Computed values

According to DFT-r2SCAN, the (001) face of AlCuPt2 (space group P4/mmm) (terminated by a half layer of CuAl over 2 Pt) has a work function of 4.35 eV. According to r2SCAN+rVV10 with HSE06 band edges, Sn on the Bi site in BiSbTe3 (space group P2/m) (in the growth that favours it most) has a formation energy with Fermi level in mid gap of -0.04 eV. At the DFT-HSE06 level, N on the O site in ZrSiO4 (space group I4_1/amd) (remark: the host may rearrange around N_O(+4)) shows a net spin moment (charge +4) of 1 μB. According to DFT-HSE06, a random alloy of Zn0.5Mg1.5PN3 (space group Cmc21) has a computed band gap of 4.77 eV. At the DFT-r2SCAN level, the (001) face of AuAg3Y4 (space group P4/mmm) (terminated by Y over Au and, on the other side, terminated by Ag over Y, Ag, Y and Ag) shows a mean surface energy of 1.23 J/m² and a mean tensile surface stress averaged over directions of 0.5 N/m. At the DFT-r2SCAN level, a randomly mixed alloy of VNbB3 (space group Cmcm) shows a mixing energy of 45.9 meV/atom, an interaction parameter of 0.459 eV per shared site, a density of 6.34 g/cm³ and a volume above Vegard's law of 1.2 %. At the r2SCAN with HSE06 band edges level, Pr on Mg's site in MgCoBO4 (space group Pnma) (in the growth that favours it most) shows a formation energy with Fermi level at valence band top (charge +1) of 0.60 eV and a formation energy with Fermi level at valence band top (charge 0) of 3.87 eV. At the DFT-r2SCAN level, the (110) face of IrTi2 (space group I4/mmm) (terminated by IrTi2 over IrTi2) shows a tensile surface stress averaged over directions of 2.2 N/m.